{"compound": "Pb5S2Se2Te", "space_group": "R3m, No. 160", "system": "+2% axial strain in the [0001] direction", "method": "r2SCAN", "volume [Å³ per atom]": 29.5}
{"compound": "BaSr4N2O2", "space_group": "C2/m, No. 12", "method": "r²SCAN+D3(BJ)", "remark": "doubtful", "mean electronic relative permittivity": 5.437, "long-wavelength refractive index (mean over directions)": 2.332}